First-principles data

| Crystal | Theory | Remark | Formation energy when neutral (Mo-rich, with Ti from hcp Ti) [eV] | Formation energy when neutral (S-rich, with Ti from hcp Ti) [eV] |
|---|---|---|---|---|
| Ti_Mo in freestanding 1L MoS2 (2H phase, biaxial strain ε = −2%) | r2SCAN+rVV10 | a lower bound, as the guest's own compounds aren't counted; not checked against measurements | 0.05 | -2.68 |